Crystal, Space group, Case, Method, Remark, Result
vacuum-separated ZrO₂ (010) slab containing 2 cation planes and constructed from the non-centrosymmetric orthorhombic structure (space group Pca2_1), -, "polar axis c, with 2 × (O replaced by 2 F) on each face per 27 Å² cell", PBEsol on r2SCAN+rVV10 geometries, not checked against measurements; it may have no barrier to the lower form; only metastable, "γ_surf (mean of both faces, relative to the crystal and free HF and H2O at 0 K) -0.88 J/m^2; energy with respect to the bulk monoclinic (P21/c) phase and isolated HF and H₂O molecules at 0 K -687.2 meV per cation"
β-Ga2O3, C2/m, "Li on Ga's site next to a vacancy of O, on the Ga site with 4 O neighbours at a mean 1.84 Å and the O site with 3 Ga neighbours at a mean 1.91 Å, net spin 1 μB at charge +1 and 0 μB at charge 0", HSE06 hybrid DFT, such values missed their lab check, "E(q = +1, Req of q = 0) − E(q = +1, Req of q = +1) 1.05 eV; electron–phonon coupling strength (Huang–Rhys factor) in charge state +1, from the geometry of charge state 0 25; effective phonon frequency ħΩ for charge state +1 in the +1/0 configuration coordinate diagram 35 meV; E(q = 0, Req of q = +1) − E(q = 0, Req of q = 0) 1.37 eV; electron–phonon coupling strength (Huang–Rhys factor) in charge state 0, from the geometry of charge state +1 31; effective phonon frequency ħΩ for charge state 0 in the +1/0 configuration coordinate diagram 39 meV"